{"formula": "BaLiSeF", "sg": "P4/nmm", "xc": "PBEsol", "volume [Å³/atom]": 21}
{"formula": "V2CrMo", "sg": "P4/mmm", "case": "using the V2CrMn cell parameters", "xc": "r2SCAN", "bulk modulus [GPa]": 354}